Computed values

compound & case & method & remark & result \\
\hline
H2 adsorbed on Al-terminated θ-CuAl2(001) precovered with 6.8 I per nm² & 1.46 nm² cell & optB88-vdW//rev-vdW-DF2 & the same calculation in rev-vdW-DF2 missed its lab check on clean surfaces & adsorption energy (negative if bound) -0.07 eV; change in adsorption energy from the clean surface (positive if weaker) -0.01 eV \\
H2 on Si(111) terminated by one CH3 group per surface Si atom & intact molecule, surface coverage 0.87 nm^-2 & ωB97M-V//r²SCAN+rVV10 & not checked against measurements & adsorption energy (negative if bound) -0.04 eV \\